First-principles data

Formula & System & Theory & Remark & Shortest O-Ir bond distance [Å] & d$_{max}$(O–Ir) [Å] & Distance from surface O to the bonded Mg atom of the adsorbate [Å] \\
\hline
Ir(111)-(2×2) with 0.25 ML of O in fcc sites & surface O atom (bonded to 3 Ir, and to Mg of the adsorbate; 0.1 Å above the adsorbate-free surface's top heavy atom) beside intact adsorbed MgCp2, adsorbed at an areal density of 0.98/nm² & r2SCAN+rVV10 & partly dissociated, with a bond stretched by over 18% & 2.08 & 2.14 & 1.99 \\